Simulation summary

When NbZrRuN$_2$ (space group #160) (-3% uniaxial strain along [0001], other dimensions held) is calculated with DFT (r2SCAN), the average nearest-neighbour interatomic distance is 2.126 Å, the shortest center-to-vertex distance in the Ru coordination polyhedron is 2.013 Å and the d$_{max}$ from Ru to its first coordination shell is 2.013 Å. When Re5Ni (space group P4/mmm) (on the lattice of Mn5Ni) is calculated with DFT (PBEsol), the average nearest-neighbour interatomic distance is 2.390 Å and the mean bond length between the Re site and its 12 nearest neighbours is 2.471 Å. When NiHf$_8$Ge$_3$ (space group #89) (+3% shear strain between [100] and [001]) is calculated with DFT (r2SCAN), the average nearest-neighbour interatomic distance is 2.708 Å, the shortest center-to-vertex distance in the Hf coordination polyhedron is 2.729 Å and the d$_{max}$ from Hf to its first coordination shell is 3.557 Å. When SnSi$_4$Ge$_4$C (space group #8) (+2.25% biaxial strain in the (100) plane, other dimensions held) is calculated with DFT (r2SCAN), the average nearest-neighbour interatomic distance is 2.268 Å, the shortest center-to-vertex distance in the Ge coordination polyhedron is 2.395 Å and the d$_{max}$ from Ge to its first coordination shell is 2.655 Å. When Cu$_2$SiSe$_3$ (space group #9) (+4.5% biaxial strain in the (100) plane, other dimensions held) is calculated with DFT (r2SCAN), the average nearest-neighbour interatomic distance is 2.370 Å, the shortest center-to-vertex distance in the Se coordination polyhedron is 2.282 Å and the d$_{max}$ from Se to its first coordination shell is 2.567 Å. We ran r2SCAN+D3(BJ) on Hf4ZrTiS2Se10 (space group P1) (+3% biaxial strain in the (001) plane, other dimensions held) and found that its average nearest-neighbour interatomic distance is 2.599 Å, its shortest center-to-vertex distance in the Zr coordination polyhedron is 2.672 Å and its d$_{max}$ from Zr to its first coordination shell is 2.709 Å. We ran DFT (r2SCAN) on PdF$_3$ (space group #167) (+3.6% biaxial strain in the (10-10) plane, other dimensions held) and found that its average nearest-neighbour interatomic distance is 2.018 Å, its shortest center-to-vertex distance in the Pd coordination polyhedron is 2.013 Å and its d$_{max}$ from Pd to its first coordination shell is 2.026 Å. When Ru$_2$PtTiSi$_4$ (space group #6) (on the lattice of TiPtNi2Si4) is calculated with DFT (r2SCAN), the average nearest-neighbour interatomic distance is 2.384 Å and the mean bond length between the Ru site and its 10 nearest neighbours is 2.581 Å.